Simulation summary

| compound | space group | method | mean distance from Zr to its 14 nearest neighbours [Å] |
|---|---|---|---|
| Hf3Zr2TiAu3Cu3 | Cmm2, #35 | r2SCAN | 3.098 |